- AgCuIn2S4 (I-42m), N on S's site, in the growth that favours it most: r2SCAN with HSE06 band edges (remark: further charges may be stable) defect formation energy at the valence band maximum (q = 0) 3.33 eV, defect formation energy at the valence band maximum (q = -1) 3.84 eV
- PbAlO(BO3) (Pnma), (101) surface, ending in O over B, Pb, 2 O, Pb and O, from the bulk band edges: HSE06 hybrid DFT conduction band minimum below the vacuum level 3.19 eV
- β-gallium(III) oxide, O self-interstitial neighboring a substitutional Zr impurity at the Ga site (O_i–Zr_Ga): r2SCAN meta-GGA pairing energy (positive means attraction) for Zr_Ga[+] + O_i[+] → (Zr_Ga–O_i)[2+] -0.07 eV, pairing energy (positive means attraction) for Zr_Ga[+] + O_i[0] → (Zr_Ga–O_i)[+] 0.56 eV, pairing energy (positive means attraction) for Zr_Ga[+] + O_i[2-] → (Zr_Ga–O_i)[-] 2.19 eV
- trigonal magnesium antimonide, substitutional Sn impurity at the Sb site (Sn_Sb): r2SCAN+rVV10 with HSE06 band edges acceptor level (0/-) above Ev 0.01 eV, acceptor level (0/-) below Ec 0.62 eV
- calcium selenogallate (CaGa2Se4) (Fddd, no. 70), Se self-interstitial (Se_i): r2SCAN with HSE06 band edges PL FWHM (300 K, electron capture, initial charge -1) 0.41 eV
- IrMnZr(101) slab (Imma, no. 74), a half layer of Zr termination above MnIr2: r2SCAN meta-GGA workfunction 3.61 eV
- O7STe2 (Pmn2_1, no. 31), substitutional C impurity at the O site (C_O), site at 0 0.36 0.78, multiplicity 2, Wyckoff letter a: r2SCAN+rVV10 with HSE06 band edges (remark: The perfect crystal gains by a distortion that a defect or a carrier set off in another calculation, so it is probably unstable at 0 K, and these numbers are for the undistorted form) double acceptor level (-/2-) above Ev 2.44 eV, double acceptor level (-/2-) below Ec 2.01 eV
- diamond cubic silicon (Fd-3m, no. 227), As interstitial (As_i): r2SCAN with HSE06 band edges zero-phonon line energy E_ZPL for capture of an electron by the defect with charge +1 0.67 eV, Franck–Condon shift for electron capture at charge +1 0.17 eV, ⟨ħω⟩ (e⁻ capture, initial q = +1) 29 meV, S (Huang–Rhys, lower bound) for e⁻ capture at q = +1 5.8, classical barrier height Eb for radiationless electron capture at defect charge +1 0.37 eV, emission maximum assuming radiative electron capture by a center of charge +1 0.50 eV
- Zn2As2O7 (C2/c), F on O's site, site 8f at 0.05 0.35 0.44, in the growth that favours it most: r2SCAN with HSE06 band edges defect formation energy at the valence band maximum (q = +1) -1.46 eV, defect formation energy at the valence band maximum (q = 0) 1.66 eV, defect formation energy at the valence band maximum (q = -1) 3.78 eV
- double perovskite Ba2NbO6Tm, substitutional K impurity at the Ba site (K_Ba): r2SCAN with HSE06 band edges (remark: 4f levels left out) acceptor level (0/-) above Ev 0.62 eV, acceptor level (0/-) below Ec 3.88 eV
- Ba4SrO5 (I4/m), Pr on Sr's site, in the growth that favours it most: r2SCAN with HSE06 band edges defect formation energy E^f for a mid-gap Fermi level -1.84 eV
- antifluorite beryllium carbide, C vacancy (V_C): r2SCAN with HSE06 band edges (remark: further charges may be stable) unpaired-electron count n_unp at a net charge of +2 0.00, unpaired-electron count n_unp at a net charge of +1 1
- ordered Hf0.5Ti0.5N (P4/mmm, no. 123), N vacancy migration, path: the easiest: r2SCAN on a learned potential's paths migration barrier 2.14 eV
- IGZO (InGaZnO4) (P2/m, no. 10), substitutional N impurity at the O site neighboring a substitutional N impurity at the O site (N_O–N_O), ordered alloy phase: r2SCAN meta-GGA pairing energy (positive means attraction) for N_O[-] + N_O[0] → (N_O–N_O)[-] 0.01 eV, pairing energy (positive means attraction) for N_O[-] + N_O[-] → (N_O–N_O)[2-] -0.20 eV
- CuAlTe2 (I-42d), self-trapped electron: r2SCAN+rVV10 (remark: no self-trapped carrier was found) energy gain of the trapped state over the delocalized state 0.00 eV
- nickel germanate (Ni2GeO4) (Fd-3m, no. 227), (311) slab, a half layer of Ni termination above 4 O, from the bulk band edges: HSE06 hybrid DFT ionization potential (IP) 7.32 eV
- C14H28Cu2O20(010) slab (P-1, no. 2), HO (out of H2O) termination above H (out of H2O) and H: r2SCAN+rVV10 outward relaxation of surface H atoms relative to the slab center 0.34 Å, outward relaxation of surface O atoms relative to the slab center -0.40 Å
- BaCaGa4O8 (Imm2), Li on Ca's site: DD-RSH-CAM transition level (+/-) above Ev 2.65 eV, transition level (+/-) below Ec 4.13 eV
- La2MgZnTe5 (Cmc21), La on Zn's site, in the growth that favours it most: r2SCAN+rVV10 with HSE06 band edges (remark: further charges may be stable) defect formation energy at the valence band maximum (q = +1) 0.88 eV, defect formation energy at the valence band maximum (q = 0) 2.21 eV
- Al3NZr3 (Fd-3m, no. 227), neutral Zr vacancy (V_Zr), zirconium chemical potential at its upper limit: r2SCAN meta-GGA unrelaxed formation energy E_f 4.15 eV, change in total magnetic moment 0.0 μ_B
- β-silicon nitride, Si-on-N antisite neighboring a substitutional O impurity at the N site (Si_N–O_N): r2SCAN meta-GGA (remark: some electrons of O_N–Si_N(-4) may be the host's own; O_N–Si_N(-4) may not be converged) metastable transition level (3-/4-) above Ev 4.41 eV
- N2OZr6 (Pnnm, no. 58): r2SCAN meta-GGA average volume per atom 16.1 Å³/atom
- As4GeTe7 (P-3m1, no. 164), As vacancy (V_As), 2d site at (1/3, 2/3, 0.16): HSE06 hybrid DFT (remark: further charges may be stable) transition level (+/3-) above Ev 0.09 eV, transition level (+/3-) below Ec 0.42 eV
- Fe2TiSi (Fm-3m), Ti vacancy: r2SCAN with HSE06 band edges double donor level (2+/+) above Ev 0.38 eV, double donor level (2+/+) below Ec 1.55 eV, donor level (+/0) above Ev 0.40 eV, donor level (+/0) below Ec 1.53 eV, acceptor level (0/-) above Ev 0.79 eV, acceptor level (0/-) below Ec 1.14 eV
- AgCdCuS4Si(001) slab (I-4, no. 82), Ag (out of AgCu) termination above 2 S, from the bulk band edges: HSE06 hybrid DFT conduction band minimum below the vacuum level 3.36 eV
- Zr4CO (P2/m), (001) surface, ending in O over Zr: r2SCAN meta-GGA workfunction 3.52 eV
- AgAlMg2Te4(001) slab (I-42m, no. 121), a half layer of Mg termination above 2 Te: r2SCAN+rVV10 specific surface energy 0.53 J/m²
- C18H36La2O18S6(01-1) slab (P-1, no. 2), H (out of CH2) termination above H (out of H2S), a half layer of H, HS (out of H2S), O, CH (out of CH2) and CO: r2SCAN+rVV10 specific surface energy 0.30 J/m²
- AgBiCl2S (Cmcm, no. 63), substitutional Ni impurity at the Bi site (Ni_Bi): HSE06 hybrid DFT (remark: further charges may be stable) double acceptor level (-/2-) above Ev 1.41 eV, double acceptor level (-/2-) below Ec 0.55 eV
- Be3Se4Zn (P-43m, no. 215), substitutional Li impurity at the Zn site (Li_Zn), growth conditions most conducive to defect formation: r2SCAN with HSE06 band edges (remark: further charges may be stable) defect formation energy at the valence band maximum (q = 0) 1.28 eV, defect formation energy at the valence band maximum (q = -1) 1.49 eV
- AlHf2Pd2Sb (I-42d, no. 122), substitutional Sn impurity at the Sb site (Sn_Sb), growth conditions most conducive to defect formation: r2SCAN with HSE06 band edges defect formation energy at the valence band maximum (q = 0) 0.72 eV, defect formation energy at the valence band maximum (q = -1) 0.77 eV
- CuSn2Sb3 (Cc), (010) surface, ending in Sb over CuSnSb: r2SCAN+rVV10 specific surface energy 0.68 J/m²